When cubic SrTiO3 is calculated with r²SCAN0, the theoretical band gap is 4.28 eV. Experiment gives it a band gap of 3.2 eV (cubic perovskite).